Simulation summary

r²SCAN with a full core hole predicts that an O atom (neighbours Ga at 1.84 Å (which has 4 O), In at 2.08 Å (5 O), In at 2.19 Å (5 O); 2.13 Å from the defect) at an O vacancy (charge +2; the missing O was bonded to 2 In and 1 Ga; nearest metals Ga at 2.0 Å, In at 2.3 Å, In at 2.6 Å, Ga at 2.9 Å and Ga at 3.7 Å) in amorphous In-Ga-O with In:Ga = 2:1 (remark: such values missed their lab check; a learned potential made the glass) has a shift of the onset of the O K-edge absorption (relative to the same atom without the defect) of -0.11 eV and a shift of the centroid of the O K-edge absorption (relative to the same atom without the defect) of -0.36 eV. HSE06+D3(BJ)//r²SCAN+rVV10 gives a supported Nb6 cluster on the bare (10-10) facet of ZnO in the wurtzite (B4) structure (before reaction with the surface) (remark: the same calculation in r2SCAN+rVV10 missed its lab check; a larger cell may hold a lower, longer shape; rests on an intact structure that is metastable against reacting with the surface; the program warned about an electronic state; the flat form isn't level) an energy of the heaped or upright form less the flat-lying form of 0.32 eV. r²SCAN predicts that the Hf–Hf complex (HfY–HfY) in cubic Y₂O₃ (q = 0, 6-fold coordinated Y site, host Y–O bond lengths 2.25–2.33 Å) (remark: such values missed their lab check) has an initial-state O 1s binding-energy shift from the perfect crystal (one atom 1.3 Å from the defect's centre) of -0.04 eV, an initial-state O 1s binding-energy shift from the perfect crystal (mean over 2 atoms 2.6 Å from the defect's centre) of 0.26 eV, an initial-state O 1s binding-energy shift from the perfect crystal (one atom 2.7 Å from the defect's centre) of 0.32 eV, an initial-state O 1s binding-energy shift from the perfect crystal (one atom 2.8 Å from the defect's centre, the lower in value of 2 sorts there) of 0.09 eV, an initial-state O 1s binding-energy shift from the perfect crystal (one atom 2.8 Å from the defect's centre, the higher in value of 2 sorts there) of 0.37 eV and an initial-state O 1s binding-energy shift from the perfect crystal (mean over 2 atoms 3.1 Å from the defect's centre) of 0.30 eV. r²SCAN predicts that a Zn atom (with a share of the trapped electrons; neighbours O at 2.00, 2.11 and 2.12 Å; nearest metal Zn at 2.53 Å; 1.54 Å from the defect) at an O vacancy with one H 3.5 Å away (charge -1; as H on metal; the missing O was bonded to 3 In and 1 Zn; the metals nearest to the vacant site are Zn at 1.5 Å, Zn at 1.7 Å, Zn at 1.8 Å, Zn at 2.4 Å and Zn at 3.2 Å) in InGaZnO₄ with an amorphous structure (remark: not checked against measurements; a learned potential made the glass; metals trap two of the electrons, and in HSE06 such forms are almost never as stable as charge +1; includes a lasting rearrangement of the glass; without the cell's charged background, about 0.2 eV higher per unit of positive charge; with the core hole its sign may differ) has an initial-state Zn 1s binding-energy shift (relative to its element's mean in the defect-free film) of 0.89 eV and an initial-state Zn 1s binding-energy shift (relative to the same atom without the defect) of 0.74 eV. PBEsol predicts that Cl atom adsorption on the (111) surface of Co [No. 225] (stepped (332) slab, no reconstruction, step type: B (close-packed, triangular microfacet), terrace width: 11.3 Å, coverage: 1 Cl per 7.3 Å of step, site: step, bonded neighbors: 2 edge Co) (remark: converged only to about 0.04 eV) has a change in the work function from the clean surface's of 0.26 eV. r²SCAN predicts that an In atom (bonded to 5 O; 3.07 Å from the defect) at an O vacancy holding one H (charge +1; as H on metal; the missing O was bonded to 1 In and 3 Zn; nearest metals Zn at 1.7 Å, Zn at 2.0 Å, Zn at 2.3 Å, In at 2.8 Å and In at 3.1 Å) in amorphous In-Zn-O with In:Zn = 1:2 (remark: such values missed their lab check, which had only other elements; a learned potential made the glass; includes a lasting rearrangement of the glass; the sign means little, as η is near 1) has a quadrupole coupling C_Q of ¹¹⁵In of 141 MHz and a field-gradient asymmetry η of 0.90. binary-encounter-Bethe (BEB) theory on G0W0 levels//ωB97X-D3(BJ) gives gaseous SnCl3(NC4H8) (name: trichloro(pyrrolidino)tin) (remark: not checked against measurements) a total electron-impact ionization cross section at 10 eV of 0.0977 Å², a total electron-impact ionization cross section at 12 eV of 0.407 Å², a total electron-impact ionization cross section at 15 eV of 3.46 Å², a total electron-impact ionization cross section at 20 eV of 9.63 Å², a total electron-impact ionization cross section at 30 eV of 18.3 Å² and a total electron-impact ionization cross section at 50 eV of 25.2 Å². transition-state theory on r²SCAN+rVV10 predicts that the reaction O-TiBr3* + H2O → O-TiBr2(OH)* + HBr (co-reactant's ligand exchange; following O-H* + TiBr4 → O-TiBr3* + HBr; the grafted Ti is bonded to one O of the surface) on α-cristobalite SiO₂(101) surface with 4.9 single silanol groups/nm² (slab area 1.63 nm² per cell) (remark: this method missed its lab check on barriers; the products lie above the transition state) has a log10 of the rate of crossing the barrier in s⁻¹ (from the gas at 1 Torr, per free site, 200 °C) of 3.1, a log10 of the rate of crossing the barrier in s⁻¹ (from the gas at 1 Torr, per free site, 300 °C) of 2.6, a log10 of the rate of crossing the barrier in s⁻¹ (from the gas at 1 Torr, per free site, 400 °C) of 2.3, a log10 of the rate constant of crossing the barrier in s⁻¹ (from the adsorbed state, 100 °C) of 2.1, a log10 of the rate constant of crossing the barrier in s⁻¹ (from the adsorbed state, 200 °C) of 4.1 and a log10 of the rate constant of crossing the barrier in s⁻¹ (from the adsorbed state, 300 °C) of 5.5. r²SCAN + transition-state theory with r²SCAN vibrations predicts that IrSi [No. 62] (Si excess of 0.2 at.%) (remark: this method missed its lab check on diffusion in compounds; the perfect crystal would probably distort at 0 K; a lower path may exist; the crystal distorts easily, so it may depend on the cell; may not be converged with the cell's size) has a prefactor of the net-transport (not tracer) diffusivity of whole formula units (along b) of 4e-07 cm²/s. RPBE gives an AsGaIn≡As• centre near the interface of Al₂O₃ on As-terminated In₀.₅Ga₀.₅As(001) (1.3 Å into the In0.5Ga0.5As from interface 1, the upper As-terminated (001) face of In0.5Ga0.5As against Al2O3, total charge 0, reaction: As• + NH3 → As-NH2 + H) (remark: one path at one site in one model; the released atom ends up bonded, not free; an end point may not be fully relaxed; may include a change elsewhere in the stack; more than one step, with one saddle converged; the path dips below its end; not checked against measurements) a reverse barrier of 0.71 eV. RPBE gives ZrO₂ [No. 29] (polar orthorhombic structure with a > c > b, pulled along [100], all other stress components relaxed to zero) (remark: not checked against measurements; the functionals may not fail in the same way; the crystal gives way abruptly) an engineering tensile strain at the peak stress of 2.1 %. HSE06 predicts that Al-site Rh (RhAl) in AlInP₂ [No. 115] (remark: a lower state may be missing) has an emission width at 300 K (electron capture at charge 0) of 0.26 eV. PBEsol on HSE06 geometries gives Ga-site W (WGa) in beta-Ga₂O₃ [No. 12] (charge 0, spin 3/2, on the Ga site with 6 O at a mean 2.00 Å, about Cs symmetry, nucleus: Ga with 6 O at 1.92 to 2.08 Å, 3.1 Å from the atom with the most spin, mean of 2 alike) (remark: the isotropic part lacks core polarization) an isotropic ⁶⁹Ga hyperfine coupling a of 111 MHz and an axial ⁶⁹Ga hyperfine coupling b (A∥ = a + 2b) of 0.92 MHz. rev-vdW-DF2 gives SiHF2 adsorbed on Si-terminated ZrSi2(021) (axes c < a < b) a shortest bond from adsorbate Si to surface Si of 2.30 Å, a shortest bond from adsorbate Si to surface Zr of 2.96 Å, a shortest bond from adsorbate H to surface Zr of 2.14 Å, a F-Si bond length within the adsorbate of 1.60 Å and a Si-H bond length within the adsorbate of 1.56 Å. HSE06-D3(BJ)//r²SCAN+rVV10 gives the reaction N-H* + Mg(EtCp)2 → N-Mg(EtCp)* + EtCpH (first ligand exchange) on β-Si₃N₄(0001) (NH₂: 6.0/nm², NH: 6.0/nm²) (slab area 1.50 nm² per cell) (remark: not checked against measurements; includes a rearrangement after desorption) a desorption energy of the gaseous product of -0.03 eV. RPBE gives Cl-doped Σ3 (112)[1-10] symmetric tilt grain boundary in bcc W (A = 0.74 nm² per solute) (remark: only its sign in r2SCAN was checked against measurements) a Rice-Wang change in the work of separation per solute atom (negative if embrittling) (solute at its most stable site on either fracture surface) of -6.73 eV. harmonic transition-state theory on rev-vdW-DF2 gives the surface reaction HfF₂(a) → HfF(a) + F(a) on the Si termination of HfSi(210) (unit cell axes b < c < a) (remark: this method missed its lab check on barriers; the barrier may be too low, as DFT didn't follow the whole path) a log10 of the forward rate constant in s⁻¹ (200 °C) of -3.4, a log10 of the forward rate constant in s⁻¹ (300 °C) of -0.4, a log10 of the forward rate constant in s⁻¹ (400 °C) of 1.7 and a log10 of the backward rate constant in s⁻¹ (300 °C, per site at unit coverages) of 6.7. harmonic transition-state theory on RPBE//rev-vdW-DF2 predicts that the reaction Rh(acac)(cod)* → Rh(cyclo[CH2CH2CHCHCH2CHCHCH])(acac)* + H* on Rh(211) precovered with 5.6 Al per nm² (1.78 nm² cell, acac: acetylacetonate, cod: 1,5-cyclooctadiene) (remark: may be too fast, as any rise to the separated fragments isn't counted) has a log10 of the reaction probability per collision from the gas (300 °C) of -18.3. r²SCAN+rVV10 gives the etch step CF4(g) → CF3 (on 1 O and 1 Sr) + F (on 4 Sr and 1 Ti), with the surface's Ti-O, Sr-O and Sr-O parted (CF4 breaking its C-F bond) on clean SrO-terminated (001) surface of tetragonal SrTiO₃ (1.21 nm^2 surface supercell) a Bader charge of the reacting Sr atom at the transition state of 1.63 e, a Bader charge of the reacting O atom at the transition state of -1.24 e, a Bader charge of the reacting C atom at the transition state of 2.14 e and a Bader charge of the reacting F atom at the transition state of -0.64 e. transition-state theory with Eckart tunneling on ωB97M-V//ωB97X-D3(BJ) predicts that the reaction of WCl₅ with HBr to form WBrCl₄ and HCl in the gas phase (remark: this method missed its lab check on rates; strong spin-orbit coupling is left out) has a log10 of the rate constant in cm³ molecule⁻¹ s⁻¹ (100 °C, high-pressure limit) of -15.6, a log10 of the rate constant in cm³ molecule⁻¹ s⁻¹ (200 °C, high-pressure limit) of -15.0, a log10 of the rate constant in cm³ molecule⁻¹ s⁻¹ (300 °C, high-pressure limit) of -14.6 and a log10 of the rate constant in cm³ molecule⁻¹ s⁻¹ (400 °C, high-pressure limit) of -14.3. r²SCAN+rVV10 gives a top Ca atom (originally bonded to 5 O) carrying 1 tfac (the surface has 1 H on its O atoms; tfac = trifluoroacetylacetonate) on CaO (100) surface, no adsorbates (1.37 nm^2 surface supercell) a Bader charge of the Ca atom of 1.56 e, a total Bader charge of the ligands of -0.95 e, an outward displacement of the Ca atom of 0.11 Å, a length of the Ca atom's shortest bond to the surface of 2.31 Å and a number of the Ca atom's remaining bonds to the surface of 5. r²SCAN+rVV10 predicts that a FeF₃(01-12) slab at its fivefold-coordinated site (1.33 nm^2 surface supercell) has a highest occupied level of the slab (relative to vacuum) of -9.23 eV and a lowest unoccupied level of the slab (relative to vacuum) of -7.14 eV. detailed balance with unit sticking on r²SCAN+rVV10//rev-vdW-DF2 gives H₂O₂(ads) on Pt(111) (remark: the same calculation in rev-vdW-DF2 missed its lab check on binding energies; some starts fell apart, so it may be short-lived) a log10 of the desorption rate constant in s⁻¹ (200 °C) of 8.9, a log10 of the desorption rate constant in s⁻¹ (300 °C) of 10.0 and a log10 of the desorption rate constant in s⁻¹ (400 °C) of 10.7. DD-PBE0 on HSE06 geometries gives the F–vacancy complex (Fᵢ–V_Ge) in diamond-cubic Ge [No. 227] (at the measured lattice, charge 0, spin 1/2, about Cs symmetry, nucleus: Ge with 4 Ge at 2.44 to 2.46 Å, 4.03 Å from the atom with the most spin, mean of 2 alike) (remark: sensitive to the k-mesh) a net spin on the atom (in its Voronoi cell) of 0.033 electrons.